compound; case; functional; remark; result
graphite(0001) surface; one impact of a neutral 5 eV Ar atom, projectile launched 45° from the normal, aimed to miss one top-layer carbon atom by 1.47 Å and another by 0.92 Å, 0 K substrate; r2SCAN molecular dynamics; "the total energy wasn't well conserved; one trajectory, not a mean"; "final E_k(remaining atoms) at t = 218 fs 1.32 eV; ΔE_pot at end of run (218 fs) 0.62 eV; total energy absorbed by the damping that represents the bulk at the final time of 218 fs 0.49 eV"
clean (100) surface of tungsten; one impact of a neutral 25 eV He atom, incident along the normal, on a line that passes 0.77 Å from W at the top and 1.23 Å from W 1.5 Å below the top, slab at 0 K; r2SCAN molecular dynamics; one trajectory, not a mean; "final E_k(remaining atoms) at t = 110 fs 0.89 eV; ΔE_pot at end of run (110 fs) 2.35 eV; total energy absorbed by the damping that represents the bulk at the final time of 110 fs 0.27 eV"
clean (111) surface of platinum; one impact of a neutral 14.3 eV Xe atom, projectile launched 45° from the normal, aimed to miss one top-layer platinum atom by 0.94 Å and another by 1.90 Å, 0 K substrate; r2SCAN molecular dynamics; one trajectory, not a mean; "final E_k(remaining atoms) at t = 338 fs 2.45 eV; ΔE_pot at end of run (338 fs) 1.64 eV; total energy absorbed by the damping that represents the bulk at the final time of 338 fs 2.65 eV"
pristine Si(100) in the p(2×2) asymmetric-dimer structure; one impact of a neutral 50 eV Ar atom, incident at 55° from the normal, on a line that passes 0.80 Å from Si at the top and 1.31 Å from Si 1.4 Å below the top, slab at 0 K; r2SCAN molecular dynamics; one trajectory, not a mean; "final E_k(remaining atoms) at t = 178 fs 5.46 eV; ΔE_pot at end of run (178 fs) 15.39 eV; total energy absorbed by the damping that represents the bulk at the final time of 178 fs 7.30 eV"
bare monoclinic HfO2(-111); one impact of a neutral 50 eV Ar atom, incident along the normal, on a line that passes 0.83 Å from O 1.0 Å below the top and 1.46 Å from Hf 1.5 Å below the top, slab at 0 K; r2SCAN molecular dynamics; one trajectory, not a mean; "final E_k(remaining atoms) at t = 454 fs 13.18 eV; ΔE_pot at end of run (454 fs) 14.83 eV; total energy absorbed by the damping that represents the bulk at the final time of 454 fs 18.82 eV"
ML MoS₂; one impact of a neutral 25 eV He atom, incident along the normal, aimed at a point 0.1 Å from the highest Mo atom, on a line that passes 1.77 Å from S at the top and 1.80 Å from S at the top, slab at 0 K; r2SCAN molecular dynamics; one trajectory, not a mean; "final E_k(remaining atoms) at t = 90 fs 1.51 eV; ΔE_pot at end of run (90 fs) 2.27 eV; total energy absorbed by the damping that represents the bulk at the final time of 90 fs 0.00 eV"